crystal; symmetry; functional; formation energy [eV/atom]
Rh6LuLaB4; P6/mmm; PBE; -0.68
Al3NbTi2; P-3m1; MACE-MPA-0 (machine-learned potential); -0.27
Ta2NbCo8Al; C2/m; MACE-MPA-0 (machine-learned potential); -0.25
Ni2P2S3Te3; Cm; rev-vdW-DF2; -0.14